Simulation summary

Compound; Symmetry; Case; Method; Work function [eV]
Co5Si(0 0 1) surface; Pmmn, no. 59; -; r2SCAN meta-GGA; 4.48
ScHf2Ti6N9(11-22) surface; P-31m, no. 162; -; r2SCAN meta-GGA; 2.42
BaZrIr4Al3(0 0 1) surface; P4/mmm, no. 123; -; r2SCAN meta-GGA; 1.59
delta′-Ti2N(0 0 1) surface; -; -; DFT (PBEsol); 3.62
Mg3Zr2S5(10-10) surface; P63/mmc, no. 194; -; r2SCAN meta-GGA; 3.67
CsCl-type ScRu(1 1 0) surface; -; -; r2SCAN meta-GGA; 4.13
PdSnTe(2 0 1) surface; P213, no. 198; -; r2SCAN meta-GGA; 4.47
Ir4SnSb3(1 0 2) surface; Pmmn, no. 59; -; r2SCAN meta-GGA; 4.76
CaLaRu2Ge2(0 0 1) surface; Pmma, no. 51; -; r2SCAN meta-GGA; 2.19
IrPd3Sb4; P-3m1; (10-10) surface; r2SCAN meta-GGA; 4.67
CaLa2Cu6(10-11) surface; P6/mmm, no. 191; -; r2SCAN meta-GGA; 2.91
Sc6Cu2O(1 0 -2) surface; P21/c, no. 14; -; r2SCAN+rVV10; 3.67
Zr2TeI2(0001) surface; P63/mmc, no. 194; -; r2SCAN+rVV10; 3.35
ScCo2; Fd-3m; (311) surface; r2SCAN meta-GGA; 3.86
Mn2Os3Si; Cmcm; (010) surface; r2SCAN meta-GGA; 4.82
Hf2TaSi2; P4/mbm; (111) surface; DFT (PBEsol); 4.29